Calculated properties

Task: estimate the r²SCAN+rVV10 result for orthorhombic copper metagermanate.
Answer: first-order pressure coefficient of the electronic gap -38.5 meV/GPa, theoretical volume deformation potential of the band gap aV 1.85 eV, theoretical volume deformation potential of the minimum direct band gap 0.28 eV, normalized volume derivative of the magnetic moment, (V/M)(dM/dV) -0.02 and K 48.1 GPa
In experiments on it, the bulk modulus is 40 GPa.

Q: What does r²SCAN+rVV10 give for BaGaSb [P3m1]?
A: The first-order pressure coefficient of the electronic gap is -13.5 meV/GPa, the theoretical volume deformation potential of the band gap aV is 0.54 eV, the theoretical volume deformation potential of the minimum direct band gap is 0.66 eV and the K is 39.6 GPa.

Q: What does r2SCAN meta-GGA give for samarium(III) iodate [P2₁/c] (remark: 4f levels left out)?
A: The first-order pressure coefficient of the electronic gap is -29.5 meV/GPa, the theoretical volume deformation potential of the band gap aV is 0.93 eV, the theoretical volume deformation potential of the minimum direct band gap is 0.51 eV and the K is 31.5 GPa.

Task: estimate the r²SCAN+rVV10 result for Tl₂Hg₂PdCl₈ [C2/m].
Answer: first-order pressure coefficient of the electronic gap -56.2 meV/GPa, theoretical volume deformation potential of the band gap aV 1.19 eV, theoretical volume deformation potential of the minimum direct band gap 1.12 eV and K 21.2 GPa

Task: estimate the r²SCAN+U result for Ba₂CoReO₆ [Fm-3m].
Answer: first-order pressure coefficient of the electronic gap -2.1 meV/GPa, theoretical volume deformation potential of the band gap aV 0.30 eV, theoretical volume deformation potential of the minimum direct band gap 0.30 eV, normalized volume derivative of the magnetic moment, (V/M)(dM/dV) 0.10 and K 141 GPa

Task: estimate the r2SCAN meta-GGA result for La₂SnO₂S₃ [Pnma].
Answer: first-order pressure coefficient of the electronic gap -5.4 meV/GPa, theoretical volume deformation potential of the band gap aV 0.37 eV, theoretical volume deformation potential of the minimum direct band gap 0.37 eV and K 68.4 GPa

Task: estimate the r²SCAN+rVV10 result for Ba13Sn8Si6As22 [I-42m].
Answer: first-order pressure coefficient of the electronic gap -66.4 meV/GPa, theoretical volume deformation potential of the band gap aV 2.49 eV, theoretical volume deformation potential of the minimum direct band gap 2.12 eV and K 37.5 GPa

Q: What does r²SCAN+U give for Mn₅Ti₃O₁₆ [Cm]?
A: The first-order pressure coefficient of the electronic gap is 21.8 meV/GPa, the theoretical volume deformation potential of the band gap aV is -3.13 eV, the theoretical volume deformation potential of the minimum direct band gap is -3.23 eV, the normalized volume derivative of the magnetic moment, (V/M)(dM/dV) is 0.59 and the K is 144 GPa.

Q: What does r2SCAN meta-GGA give for Ba₃Cu₂O₅ [Immm]?
A: The first-order pressure coefficient of the electronic gap is 2.5 meV/GPa, the theoretical volume deformation potential of the band gap aV is -0.24 eV, the theoretical volume deformation potential of the minimum direct band gap is -0.41 eV, the normalized volume derivative of the magnetic moment, (V/M)(dM/dV) is 0.10 and the K is 97.3 GPa.

Task: estimate the r2SCAN meta-GGA result for tantalum(V) oxide [Pmma].
Answer: first-order pressure coefficient of the electronic gap 13.1 meV/GPa, theoretical volume deformation potential of the band gap aV -2.80 eV, theoretical volume deformation potential of the minimum direct band gap -0.86 eV and K 215 GPa

Task: estimate the r²SCAN+rVV10 result for AsI₃F₆ [P-1].
Answer: first-order pressure coefficient of the electronic gap -108 meV/GPa, theoretical volume deformation potential of the band gap aV 1.32 eV, theoretical volume deformation potential of the minimum direct band gap 0.43 eV and K 12.2 GPa

Q: What does r²SCAN+rVV10 give for MgHg₃Se₄ [I-42m]?
A: The first-order pressure coefficient of the electronic gap is 39.8 meV/GPa, the theoretical volume deformation potential of the band gap aV is -2.09 eV, the theoretical volume deformation potential of the minimum direct band gap is -2.09 eV and the K is 52.4 GPa.